Within r2SCAN+rVV10, the reaction O-H* + SiH4 → O-SiH3* + H2 on methylated amorphous SiO2 (a model of SiOCH), with 2.8 Si-CH3 and 1.4 OH per nm² (1.45 nm² cell) (remark: one patch of a glass that a learned potential made; the slab may have a lower form) is found to have a H-H distance at the transition state (a bond that the reaction forms) of 1.19 Å, a Si-O distance at the transition state (a bond that the reaction forms) of 1.89 Å, a O-H distance at the transition state (a bond that the reaction breaks) of 1.10 Å, a Si-H distance at the transition state (a bond that the reaction breaks) of 1.70 Å, a lower bound on the transition state's imaginary frequency of 1075 cm-1 and a zero-point correction to the transition-state energy (relative to the separated reactants) of -0.04 eV.

The Mo interstitial (Moᵢ) in c-boron nitride (μ_i = μ_i(pure element) for every species) was studied in HSE06 hybrid DFT (remark: a lower state may be missing; not converged with the cell's size; a hybrid suits this metal reservoir poorly; not checked against measurements), where its formation energy with Fermi level in mid gap equals 17.55 eV, its most stable charge with Fermi level in mid gap equals 0.00 e, its formation energy with Fermi level at valence band top (charge +1) equals 15.31 eV, its formation energy with Fermi level at valence band top (charge 0) equals 17.55 eV and its formation energy with Fermi level at valence band top (charge -2) equals 28.51 eV.

Within r2SCAN+rVV10, HfO₂:Sr (Pca2₁, 3.12% cation-site substitution, 1.56% of O sites vacant for charge balance) (stress-free, Hf₃₁SrO₆₃ SQS supercell, one configuration) is found to have a mean Bader charge of Sr of 1.59 e, a mean Bader charge of Hf of 2.73 e and a mean Bader charge of O of -1.37 e.

Within transition-state theory on rev-vdW-DF2//r2SCAN+rVV10, the ligand transfer O* + SF4 → O-SF3* + F*, which hands F to a top Mg atom (originally bonded to 5 O) on bare MgO(100) (1.41 nm² cell) (remark: not checked against measurements) is found to have a log10 of the rate constant of crossing the barrier in s⁻¹ (from the adsorbed state, 150 °C) of 5.5, a log10 of the rate constant of crossing the barrier in s⁻¹ (from the adsorbed state, 250 °C) of 7.0 and a log10 of the rate constant of crossing the barrier in s⁻¹ (from the adsorbed state, 350 °C) of 7.9.